Calculated properties

compound & system & method & remark & forward kinetic isotope effect, k$_{H}$/k$_{D}$, at 125 °C & forward kinetic isotope effect, k$_{H}$/k$_{D}$, at 400 °C & reverse H/D kinetic isotope effect at 125 °C & reverse H/D kinetic isotope effect at 400 °C \\
\hline
an N dangling bond (backed by three Ga) near the interface of Si3N4 on the polar faces of GaN & 0.9 Å into the GaN from interface 2, the N face, (000-1), of GaN against Si3N4, total charge 0, reaction: N-H → bare N + H on a nearby anion & r2SCAN + harmonic transition-state theory & one path at one site in one model; only H's modes are counted; no tunnelling; not checked against measurements & 3.8 & 2.3 & 3.5 & 2.2 \\
regular Si-O bond near the interface of SiO2 on the polar faces of GaN & 1.3 Å into the amorphous SiO2 from interface 1, the Ga face, (0001), of GaN against SiO2, total charge 0, reaction: among the atoms of Si-O + H2, a step that breaks Ga-O and H-H and forms Ga-H and O-H & r2SCAN + harmonic transition-state theory & one path at one site in one model; a more direct path may be much lower; only H's modes are counted; no tunnelling; not checked against measurements & 1.6 & 1.8 & 3.3 & 2.3 \\